According to DFT-PBEsol, Sn₃HfSe₈ (No. 65) (at 2 GPa) has a cell length a of 10.24 Å, a lattice constant b of 11.14 Å, a unit-cell edge length c of 5.142 Å, a ρ of 6.606 g/cm³, an average nearest-neighbor distance of 2.768 Å and a shortest Se–neighbor distance in the first coordination shell of 2.607 Å.
According to DFT-PBEsol, SnCuAg₂ (No. 11) has a cell length a of 4.879 Å, a lattice constant b of 4.569 Å, a unit-cell edge length c of 6.022 Å, a ρ of 9.846 g/cm³, an average nearest-neighbor distance of 2.740 Å and an interaxial angle β in the conventional cell of 90.15 deg.